## Al2Ga2NPAs2 (space group C2)
rSCAN results
remark: doubtful: it includes the strain energy of another functional's geometry
energy of mixing from Ga4NPAs2 and Al4NPAs2 in the I-42m structure: -2.117 meV/atom